Calculated properties

formula; case; method; remark; result
amorphous HfO2 with 6.7 OH per nm²; reaction Ge2H6 → GeH2(GeH3)* + H*, 1.19 nm² cell; HSE06-D3(BJ)//r2SCAN+rVV10; "r2SCAN+rVV10 missed its lab check on barriers; one patch of a glass that a learned potential made; other bonds change too"; "activation barrier from the adsorbed state 1.52 eV; E_TS relative to the separated reactants 0.70 eV"
clean TiN(100); "reaction [C4H11O3Si]* + Mo(CO)6 → [C4H11O3Si]Mo(CO)5* + CO at a full inhibitor layer of butyltrihydroxysilane (bound by Si(nBu)(OH)3 → SiC4H11O3* + ½ H2; 5.6 per nm²), less one molecule per cell,, 1.78 nm² of surface per supercell"; r2SCAN+rVV10; "not checked against measurements; a higher saddle may lie on the way; a structure isn't fully relaxed; from a constrained structure, not a true saddle; its electronic state is in doubt"; activation barrier from the adsorbed state 2.82 eV